transition state of the gas-phase protolysis Si(CH3)3(N(CH3)2) + CH3CH2OH → Si(CH3)3(OCH2CH3) + HN(CH3)2, along the singlet reaction coordinate; ωB97X-D3(BJ); magnitude of the imaginary vibrational frequency 309 cm⁻¹; Hirshfeld charge of the first reactant fragment 0.21 e
amorphous-phase TiSi2O6, reaction Ti-O + NH3 → Ti-NH2 + H-O of one molecule with one Ti-O bond, minimum from a search over such bonds; rev-vdW-DF2 on r2SCAN+rVV10 geometries (remark: the same calculation in r2SCAN+rVV10 missed its lab check on reaction energies; a learned potential made the glass; the search is unsure in glasses with a metal); reaction energy relative to the gas-phase molecule and the pristine glass (negative = exothermic) -0.76 eV
missing oxygen atom near the interface of o-Hf0.5Zr0.5O2(100) on a-Al2O3, 5.1 Å into the amorphous Al2O3 from interface 2, at a site bonded to 3 Al, Fermi level at the VBM of orthorhombic Hf0.5Zr0.5O2, against O2 molecules; HSE06 hybrid DFT (remark: one site in one model; a lower structure may be missing; not checked against measurements); defect formation energy in charge state +2 -0.18 eV
bixbyite indium oxide [Ia-3], Cr_{In} center, charge +2, spin 1/2, on the In site with 6 O at a mean 2.19 Å, about C2 symmetry, nucleus: In with 6 O at 2.10 to 2.47 Å, 3.46 Å from the atom with the most spin, mean of 2 alike; r2SCAN on HSE06 geometries; C_Q(¹¹⁵In) -102 MHz; ∫(ρ↑ − ρ↓) dV over the atom's Voronoi cell 0.002 electrons
4H-silicon carbide, nearest-neighbor F_{C}–C_{Si} pair, 4H polytype, charge 0, spin 1/2, on the hexagonal site of Si and the quasi-cubic site of C, about Cs symmetry, nucleus: Si with 4 C at 1.87 to 2.00 Å, 3.22 Å from the atom with the most spin; PBEsol on HSE06 geometries; ∫(ρ↑ − ρ↓) dV over the atom's Voronoi cell 0.040 electrons
the reaction Ru(cymene)(tmm)* → Ru(CH2C(CH)CH2)(cymene)* + H* on Ru(0001) precovered with 1.9 tmm per nm², 1.59 nm² cell, cymene: p-cymene, tmm: trimethylenemethane; r2SCAN+rVV10//rev-vdW-DF2 (remark: the same calculation in rev-vdW-DF2 missed its lab check on clean surfaces' barriers; the barrier may be too low, as DFT didn't follow the whole path; any barrier to entering the layer is left out); TS energy vs. gas-phase reactant -0.97 eV
elementary step CHCCH(CH)O* + * → CHCHO* + CHC* on Rh(100); harmonic transition-state theory on RPBE//rev-vdW-DF2; 200 °C forward rate constant, log10(k/s⁻¹) 7.5; 300 °C forward rate constant, log10(k/s⁻¹) 8.6; 400 °C forward rate constant, log10(k/s⁻¹) 9.4; log10 of the reverse rate constant in s⁻¹ at 300 °C, per site at unit coverages -0.9
beta-Si3N4 [P63/m], interstitial Ir, charge 0, spin 1/2, about C1 symmetry, nucleus: Si with 4 N at 1.72 to 1.77 Å, 2.69 Å from the atom with the most spin; DD-PBE0 on HSE06 geometries; ∫(ρ↑ − ρ↓) dV over the atom's Voronoi cell -0.004 electrons
θ-alumina [C2/m], nearest-neighbor N_{O}–F_{O} pair, charge +1, spin 1/2, on the O site with 3 Al at a mean 1.83 Å and the O site with 3 Al at a mean 1.79 Å, about C1 symmetry, nucleus: Al with 4 O at 1.86 to 1.99 Å and 1 N at 1.88 Å, 1.88 Å from the atom with the most spin; HSE06 hybrid DFT; ∫(ρ↑ − ρ↓) dV over the atom's Voronoi cell 0.000 electrons; s-orbital spin population in the atom's PAW sphere -0.004 electrons; integrated p spin density inside the atomic PAW sphere -0.004 electrons; d-orbital spin population in the atom's PAW sphere 0.002 electrons
C2H4 adsorbed on the clean β-Ga2O3(010) surface, non-dissociative adsorption, θ = 0.73 nm⁻²; r2SCAN+rVV10 (remark: the surface is metastable, as it has a lower form; a bond of the surface opens); surface preparation energy (distortion to the adsorption geometry) 2.06 eV; deformation energy of the adsorbate 3.97 eV; interaction energy of adsorbate and substrate frozen in their adsorbed geometries -7.96 eV; non-local van der Waals contribution to the adsorption energy -0.15 eV; ZPE change on adsorption 0.15 eV; highest adsorbate harmonic frequency 3123 cm⁻¹
amorphous In-Ga-Zn-O (In:Ga:Zn = 2:1:1), metal with a share of the trapped electrons at an O vacancy holding one H (charge -1; with two electrons trapped on metals); HSE06 ΔSCF on r2SCAN geometries (remark: not checked against measurements; a learned potential made the glass; without the cell's charged background, about 0.2 eV higher per unit of positive charge; most sites may ionize in a larger cell; some sites aren't minima in HSE06; some sites include a lasting rearrangement of the glass; most sites are probably less stable than at charge +1); ΔE_B(Zn 2p) relative to the Zn average in the defect-free film (mean of 5 sites where the atom is Zn) 0.15 eV; lowest Zn 2p binding energy shift among 5 Zn sites with respect to the Zn average in the defect-free film -0.35 eV; Zn 2p BE shift vs. the defect-free film's Zn mean (highest of 5 sites occupied by Zn) 0.40 eV
Al2O3 on the As-terminated (001) face of In0.5Ga0.5As, As atom (bonded to 1 S at 2.39 Å, 1 Ga at 2.60 Å and 1 In at 2.69 Å; bonded to the added S; 0.9 Å into the In0.5Ga0.5As from the interface) at an As dangling bond (backed by one As, one Ga and one In) with S in place of the As (charge 0; 1.3 Å into the In0.5Ga0.5As from the interface) in a stack; r2SCAN ΔSCF on HSE06 geometries (remark: atoms' shifts narrowly missed their lab check; one small model of the interface; the alloy is an ordered stand-in); ΔBE (As 3d, same atom, with defect minus without) 0.35 eV
Ir(111) (clean surface), ordered monolayer of the alcohol C10H5F17O (R-OH → RO* + ½ H2, R = 1H,1H,2H,2H-perfluorodecyl), 2.24 molecules/nm², 1 per cell; BEEF-vdW on rev-vdW-DF2 geometries (remark: this kind of calculation missed its lab check; such changes were mostly too negative); overlayer-induced change in work function ΔW 0.23 eV
aqueous conversion of [TiCl2(OH)(H2O)3] (octahedral, doublet) to [TiCl2(OH)(H2O)2] (trigonal bipyramidal, doublet), water in the balanced reaction taken as liquid; r2SCAN-D4/SMD//B3LYP-D4 with no outer waters (remark: not checked against measurements); standard free energy change ΔG° at 25 °C 10.7 kJ/mol
layered hexagonal (held flat) BeO with Zn on 4.17% of the cation sites, stress-free, one quasi-random Be46Zn2O48 cell; DFT-LDA (remark: not checked against measurements); a lattice parameter 2.712 Å; lattice constant c 4.771 Å
monoclinic zirconia [P21/c], nearest-neighbor Sc_{Zr}–Sc_{Zr} pair, charge 0, atom: Sc with 7 O at 2.08 to 2.25 Å, part of the defect; r2SCAN meta-GGA; ground-state q_Bader(Sc) 2.08 e
non-crystalline In-Zn oxide of metal composition In:Zn = 5:1, O atom (bonded to 3 In and 1 Zn at 1.97 to 2.39 Å), pristine, quenched model 3; HSE06 on r2SCAN geometries (remark: such values missed their lab check; a learned potential made the glass); ¹⁷O QCC (C_Q) -2.37 MHz
monoclinic hafnium oxide, Cu_{i} center, BTE-RTA, T = 300 K, q = +1, n_def = 1e20 cm⁻³, carrier-phonon scattering not included; HSE06 (partly with r2SCAN force constants) + T-matrix and Boltzmann transport (remark: the same calculation in r2SCAN missed its lab check on dopants that give free carriers; the defect's scattering is probably a little low; the host's anharmonic force constants fit less well than usual; rough, as an atom is too loosely held to be harmonic); ν at 50% cumulative κ_L 2.3 THz; cutoff phonon mean free path for 50% accumulation of κ_lat 38 nm
elementary step Al(CH3CH(CH2)CH3)3Cl* → Al(CH3CH(CH2)CH3)3* + Cl* over the Al–Ru-terminated (110) surface of RuAl; RPBE//rev-vdW-DF2 (remark: this method puts whole depositions too far uphill); reaction energy with each species adsorbed separately -0.50 eV
Pd substituting for Zr in amorphous ZrB2, site-averaged; PBEsol on r2SCAN geometries (remark: not checked against measurements; a learned potential made the glass; some hops differ from the host atom's; some hops end in hardly any well; sites were chosen for an easy hop of the host's atom); ΔE_a vs Zr self-diffusion, vacancy hop (barrier difference − binding) -0.84 eV
zinc oxide [P63mc], V_Zn at an (a+c)-type threading dislocation, 1/3⟨11-23⟩ dislocation on (1-100), line parallel to [0001], energetically preferred core among those found, defect–defect distance along the line 10.4 Å; HSE06 on r2SCAN geometries (remark: the same calculation in r2SCAN missed its lab check in Si; may not be converged with the cell's size); E_b to the dislocation (E_b > 0 attractive), E_F at midgap, q_core = 0, q_bulk = -2 3.03 eV; segregation energy to the dislocation for charge state 0, sign chosen so that positive means attraction 3.99 eV; segregation energy to the dislocation for charge state -1, sign chosen so that positive means attraction 2.79 eV; segregation energy to the dislocation for charge state -2, sign chosen so that positive means attraction 2.10 eV
p(2×2) buckled-dimer reconstruction of clean Ge(100), band of the Hf-N stretch of N bonded to two C and Hf (mixed with the rock of CH3 bonded to N; symmetric N-C stretch of CH3 bonded to N; one mode per cell) at the reacting site after the step Hf(NMe2)4 → Hf(NMe2)3* + NMe2*, 1.3 nm² surface cell; DFT (PBEsol) (remark: not checked against measurements; another conformer than in r2SCAN+rVV10; the product may have lower forms); out-of-plane IR intensity per cell 0.1 km/mol
(010) face of orthorhombic NiSi (Pnma, b shortest), initially bare, with sulfur adsorbed at an areal density of 14.2 atoms nm⁻², reaction H2S(g) → S(surface) + H2(g), 1.13 nm² supercell; r2SCAN+rVV10 (remark: not checked against measurements; a rebuilt layer, which a real surface needn't reach; the starting surface has a lower form); average reaction energy from zero to this coverage -1.13 eV
HZO [P-1], K_{Zr} center, ordered alloy; DD-RSH-CAM (remark: a charge may not be stable); free-to-bound emission linewidth at 300 K (electron capture in charge state -2) 0.83 eV
a bilayer of HfSSe (S-Hf-Se from the bottom) in AbC CbA stacking, sites lettered from the bottom, anions in capitals; optB86b-vdW (remark: not checked against measurements); out-of-plane potential difference (top minus bottom, in vacuum) -59.8 mV
amorphous WO3, reaction W-O + H2O → W-OH + H-O of one molecule with one W-O bond, at one 1.69 Å bond picked as typical, with the attacked W bonded to 5 O, and the leaving O to 1 W; rev-vdW-DF2 on r2SCAN+rVV10 geometries (remark: the same calculation in r2SCAN+rVV10 missed its lab check on reaction energies; a learned potential made the glass; its cells are open ones, with large voids; the search is unsure in glasses with a metal; the attacked bond doesn't fully break); reaction energy relative to the gas-phase molecule and the pristine glass (negative = exothermic) -0.17 eV
gaseous SiMe3(SMe), name: (methanethiolato)trimethylsilane; binary-encounter-Bethe (BEB) theory on G0W0 levels//ωB97X-D3(BJ) (remark: not checked against measurements); electron energy at the ionization cross section maximum 66 eV
Co(0001) (clean surface), ordered monolayer of the phosphonic acid C7H9O3P (R-PO(OH)2 → RPO3H* + ½ H2, R = benzyl), 4.76 molecules/nm², 2 per cell; r2SCAN+rVV10 on rev-vdW-DF2 geometries (remark: not checked against measurements; uncertain by about 0.2 μB); coating-induced spin moment change of the ferromagnetic slab 0.2 μB per molecule
amorphous In-Ga-Zn-O (In:Ga:Zn = 5:1:3), In atom (with a share of the trapped electrons; neighbours O at 2.16, 2.23, 2.24, 2.25 and 2.52 Å; nearest metal Zn at 2.75 Å; 2.0 Å from the defect) at an O vacancy (charge 0; the missing O was bonded to 3 In and 1 Zn; nearest metals Zn at 1.7 Å, In at 2.0 Å, In at 2.2 Å, In at 2.8 Å and Zn at 3.0 Å); LAK ΔSCF on r2SCAN geometries (remark: not checked against measurements; a learned potential made the glass; it may ionize in a larger cell); indium 3d core-level binding energy minus its mean value in the film without defects -0.60 eV
aqueous conversion of [Zr(C6H5O)(OH)(H2O)6]²⁺ (dodecahedral, singlet, ligand bound by 1 phenolic O) to [Zr(C6H5O)(OH)(H2O)4]²⁺ (octahedral, singlet, ligand bound by 1 phenolic O), balanced by liquid water; ligand, in any protonation state: phenolate; ωB97M-V/SMD//B3LYP-D4 with no outer waters (remark: not checked against measurements); standard free energy change ΔG° at 25 °C 1.8 kJ/mol
vacant O site in amorphous In–Ga oxide (In:Ga = 1:2), averaged over 6 sites whose O site has 2 In and 1 Ga neighbours, Fermi energy at the CBM, μ taken from ½O2; HSE06 hybrid DFT (remark: a learned potential made the glass; not checked against measurements); formation energy in charge state +2 3.85 eV
amorphous InGaZnO4 surface model (OH coverage = 6.9 nm⁻²), gain peak (mostly the O-H stretch of weakly hydrogen-bonded OH bonded to two Zn) in the infrared difference spectrum (after less before, reacting groups only, field normal to the surface, 20 cm-1 line width) of the step O-H* + MoO2Cl2 → O-MoO2Cl* + HCl, 1.2 nm² surface cell; r2SCAN+rVV10 (remark: not checked against measurements; one small patch, and a learned potential made the glass; the product may have lower forms); per-cell gain in infrared absorption intensity, given as that of one equally tall line 48 km/mol